| crystal | space group | case | method | result |
|---|---|---|---|---|
| SrPd2SnP | I4mm | - | PET-OMAD-S (machine-learned potential) | atomic volume 20 Å³/atom |
| V-Pd compound VPd7 | I4/mmm, tetragonal | +2% uniaxial strain along [110], other dimensions held | GFN1-xTB (tight binding) | lowest Γ-point phonon frequency excluding acoustic modes (imaginary reported as negative) 81.99 cm⁻¹ |